DFT results

| Compound | Symmetry | Functional | Remark | Formation energy per atom [eV atom⁻¹] | measured |
|---|---|---|---|---|---|
| TiGeO<sub>4</sub> | Pnc2 | vdW-DF-cx | doubtful: it includes the strain energy of another functional's geometry | -2.5 | - |
| Y<sub>4</sub>P<sub>2</sub>Se<sub>3</sub> | P-6m2 | r²SCAN | - | -1.6 | - |
| ZrNbW2N4 | Pmm2 | r²SCAN | - | -0.9 | - |
| MgHfOs2C4 | P4mm | PET-OMAD-S (machine-learned potential) | - | 0.4 | - |
| NbTiN<sub>2</sub>Br<sub>2</sub> | P-6m2 | PBEsol | - | -0.8 | - |
| α-cristobalite SiO2 | P41212 | PBEsol | - | -2.9 | formation enthalpy = -909.5 kJ/mol (α-cristobalite, 298 K) |
| GdNiSi3 | P2/m | PBE+U | - | -0.7 | - |
| GeIn3SbSe7 | P3m1 | rev-vdW-DF2 | - | -0.4 | - |